DFT results

Q: What does rVV10 give for rhombohedral GeBiTe3 in R-3?
A: The arithmetic mean of the Voigt and Reuss shear moduli is 13.94 GPa, the Young's modulus (Voigt–Reuss–Hill average) is 35.69 GPa, the C11 is 57.81 GPa, the C12 is 18.48 GPa, the C13 is 17.69 GPa and the C33 is 31.12 GPa.

Q: What does PET-OMat-S (machine-learned potential) give for cubic NiAu3Al8 in Pm-3m?
A: The arithmetic mean of the Voigt and Reuss shear moduli is 27.94 GPa, the Young's modulus (Voigt–Reuss–Hill average) is 77.29 GPa, the C11 is 132.3 GPa, the C12 is 99.21 GPa, the C44 is 39.71 GPa and the polycrystalline Poisson's ratio ν (Hill average) is 0.383.

Q: What does PET-OMat-S (machine-learned potential) give for MgLi2SiTe4 in I-42m?
A: The arithmetic mean of the Voigt and Reuss shear moduli is 13.13 GPa, the Young's modulus (Voigt–Reuss–Hill average) is 33.96 GPa, the C11 is 42.83 GPa, the C12 is 25.56 GPa, the C13 is 18.76 GPa and the C33 is 37.40 GPa.

Task: estimate the DFT (PBEsol) result for CdHg2S3 in Cc.
Answer: arithmetic mean of the Voigt and Reuss shear moduli 16.21 GPa, Young's modulus (Voigt–Reuss–Hill average) 44.64 GPa, polycrystalline Poisson's ratio ν (Hill average) 0.377, longitudinal wave speed c_L in a polycrystal 3.499 km s⁻¹, transverse elastic wave velocity in the polycrystal 1.554 km s⁻¹ and elastic Debye temperature θ_D 178.2 K